Compound	Space group	Method	Result
Er2Y5Pd2Te2	Imm2	r2SCAN meta-GGA	minimum Er–Pd interatomic distance 2.81 Å; minimum Y–Pd interatomic distance 2.90 Å; minimum Y–Te interatomic distance 3.13 Å; minimum Er–Te interatomic distance 3.18 Å
monoclinic CaTiW(PO₄)₃	#9	r2SCAN+U and HSE06	high-frequency dielectric constant 3.02; ionic contribution to the dielectric constant 5.06; optical refractive index 1.74; refractive index anisotropy (Δn) 0.054; normal-incidence reflectivity from ε∞ 0.073; electronic contribution to the polarizability 23.1 Å³ per formula unit